DFT-r2SCAN predicts that ZnSr₄O₅ (I4) has a density of 5.19 g/cm³, an energy above competing phases of 117 meV/atom and a cohesive energy of 4.88 eV/atom.
DFT-PBEsol gives ScNbGe (P4/nmm) a density of 6.31 g/cm³, an energy above competing phases of -4 meV/atom and a states at Fermi level of 1.22 per eV per atom.
r²SCAN+rVV10 gives ordered CdSe₀.₈S₀.₂ (R3m) a density of 5.46 g/cm³, an energy above competing phases of 5 meV/atom and a cohesive energy of 2.79 eV/atom.
In experiments on ZrBeSi (P63/mmc), the density is 4.95 g/cm³ (filled NiAs type, X-ray diffraction). DFT-PBEsol gives ZrBeSi (P63/mmc) a density of 4.99 g/cm³, an energy above competing phases of -94 meV/atom and a states at Fermi level of 0.15 per eV per atom.
r²SCAN+rVV10 predicts that HfNCl (R-3m) has a density of 7.46 g/cm³, an energy above competing phases of -159 meV/atom and a cohesive energy of 6.46 eV/atom.
r²SCAN+U+rVV10 gives Ca4Fe9O17 (P1) a density of 4.44 g/cm³, an energy above competing phases of 26 meV/atom and a states at Fermi level of 0.10 per eV per atom.
Experiment gives Ta3N5 (Cmcm) a density of 9.85 g/cm³. r²SCAN+rVV10 predicts that anosovite-type Ta₃N₅ has a density of 10.00 g/cm³, an energy above competing phases of -71 meV/atom and a cohesive energy of 7.44 eV/atom.
DFT-r2SCAN predicts that L12 Sn₃La (spin-restricted) has a density of 7.43 g/cm³, a cohesive energy of 3.99 eV/atom and a states at Fermi level of 0.705 per eV per atom.
r²SCAN+U gives CaNiS₂O₈ (C2/m) a density of 3.32 g/cm³ and an energy above competing phases of 15 meV/atom.
r²SCAN+rVV10 gives Nb₄AgS₈ (R3m) a density of 4.93 g/cm³, an energy above competing phases of 8 meV/atom, a cohesive energy of 5.36 eV/atom and a states at Fermi level of 0.43 per eV per atom.
In the lab, Ni3Al (Pm-3m) shows a density of 7.5 g/cm³ and a cohesive energy of 4.62 eV per atom (L1_2). DFT-r2SCAN gives gamma′-Ni3Al (Pm-3m) a density of 7.71 g/cm³, an energy above competing phases of -35 meV/atom, a cohesive energy of 4.80 eV/atom and a states at Fermi level of 0.50 per eV per atom.
HSEsol predicts that Sn₈CuPb₇Te₁₆ (P1) has a density of 7.31 g/cm³ and an energy above competing phases of 28 meV/atom.